Crystal, System, Functional, Remark, Reaction energy with each species adsorbed separately [eV]
SiHOC(CH₃)(CHC(CH₃)(O))* → SiH* + acac* on Ru(101̄5), acac: acetylacetonate, rev-vdW-DF2, not checked against measurements; a bond is so stretched that an adsorbate may be little more than its pieces, -0.48
surface reaction SiF* + H* → HF* + Si* on the Si-terminated tetragonal WSi₂(112) surface, -, r2SCAN+rVV10//rev-vdW-DF2, not checked against measurements; the surface itself rearranges, 1.72
elementary step CHNH₂* + * → NH₂* + CH* on Mo(110), -, RPBE//rev-vdW-DF2, not checked against measurements, -1.33
OSiO* dissociation to SiO* + O* on the IrAl(110) surface exposing both Al and Ir, -, rev-vdW-DF2, not checked against measurements; a pose that displaces a surface atom is lower, 0.85